Calculated properties

DFT-HSE06 predicts that Cu2CdSiTe2S2 (C2) has a calculated least direct gap of 1.62 eV and a calculated band gap with spin-orbit coupling of 1.55 eV.